{"compound": "alpha-arsenic triselenide", "system": "Ge(As), Wyckoff position 4e, coordinated by 3 Se at 2.42 Å on average", "method": "r2SCAN+rVV10 with HSE06 band edges", "remark": "a charge may not be stable; such peaks were too low in GaN; this method missed its lab check on levels", "emission peak if radiative (electron capture at charge 0) [eV]": 0.75}
{"compound": "zinc-blende Ge0.5Si0.5", "system": "Mg(Ge)", "method": "r2SCAN with HSE06 band edges", "remark": "a charge may not be stable; such peaks were too low in GaN", "emission peak if radiative (electron capture at charge 0) [eV]": 0.57}
{"compound": "Pb2ZrTiO6 (PZT 50/50)", "space_group": "R3m", "system": "Cu(i)", "method": "r2SCAN with HSE06 band edges", "remark": "a lower state may be missing; such peaks were too low in GaN", "emission peak if radiative (electron capture at charge +2) [eV]": 0.95}
{"compound": "ZrO2", "space_group": "Pca21", "system": "Ti on Zr's site", "method": "r2SCAN with HSE06 band edges", "remark": "such peaks were too low in GaN; this method missed its lab check on levels", "emission peak if radiative (hole capture at charge -1) [eV]": 3.12}
{"compound": "rock-salt magnesium oxide", "system": "Co(i)", "method": "r2SCAN with HSE06 band edges", "remark": "a lower state may be missing; such peaks were too low in GaN", "emission peak if radiative (electron capture at charge +2) [eV]": 2.31}
{"compound": "4H-silicon carbide", "space_group": "P6_3mc", "system": "Ca(C), Wyckoff 2b site, 4-fold coordinated by Si, mean neighbour distance 1.88 Å", "method": "r2SCAN with HSE06 band edges", "remark": "such peaks were too low in GaN", "emission peak if radiative (hole capture at charge +1) [eV]": 1.34}
{"compound": "tetragonal magnesium fluoride", "system": "As(i)", "method": "r2SCAN with HSE06 band edges", "remark": "a lower state may be missing; an unsure finite-size correction; such peaks were too low in GaN", "emission peak if radiative (electron capture at charge +2) [eV]": 2.90}
{"compound": "AlSb (aluminum antimonide)", "space_group": "F-43m", "system": "W(i)", "method": "r2SCAN+rVV10 with HSE06 band edges", "remark": "a lower state may be missing; such peaks were too low in GaN", "emission peak if radiative (electron capture at charge +1) [eV]": 0.98}
{"compound": "alpha-Si3N4", "space_group": "P31c", "system": "La on Si's site, on the 6c site with 4 N neighbours at a mean 1.74 Å", "method": "r2SCAN with HSE06 band edges + a polaron self-interaction correction", "remark": "such peaks were too low in GaN; this method missed its lab check on levels", "emission peak if radiative (electron capture at charge 0) [eV]": 2.59}
{"compound": "h-BN", "space_group": "P63/mmc", "system": "La on B's site", "method": "r2SCAN+rVV10 with HSE06 band edges", "remark": "the carriers may be the host's own; such peaks were too low in GaN", "emission peak if radiative (electron capture at charge +1) [eV]": 3.89}
{"compound": "rutile titanium dioxide", "system": "Sr(Ti)", "method": "r2SCAN with HSE06 band edges + a polaron self-interaction correction", "remark": "a charge may not be stable; such peaks were too low in GaN", "emission peak if radiative (electron capture at charge -1) [eV]": 2.09}
{"compound": "ordered Hf0.5Zr0.5O2", "space_group": "Cmmm", "system": "La(Hf)", "method": "r2SCAN with HSE06 band edges + a polaron self-interaction correction", "remark": "such peaks were too low in GaN; this method missed its lab check on levels", "emission peak if radiative (electron capture at charge 0) [eV]": 3.44}